Computed values

B2 NiMn (space group Pm-3m), Zn substituting for Mn, 25% Zn by rMS-RPBEl → DOS within ~0.4 eV of EF 0.451 states/eV per atom, degree of spin polarisation around EF -19.29 %, net spin magnetization integrated over the cell 14.44 μ_B, maximum local spin moment 3.732 μ_B